DFT results

At the MACE-MPA-0 (machine-learned potential) level, monoclinic ordered Mg0.8Zn0.2S0.4Te0.4Se0.2 (Cm) shows a volume of 27 Å³ per atom.
At the r2SCAN level, orthorhombic Ge1 Mo1 Si1 (Cmmm) shows a volume of 14 Å³ per atom.
According to r2SCAN, full-Heusler MnCo2Al has a volume of 11 Å³ per atom.
According to HSE06, tetragonal calcium lanthanum iron carbide (Ca3LaFe4C4) (I4mm) (-1.5% biaxial strain in the (100) plane) has a volume of 16 Å³ per atom.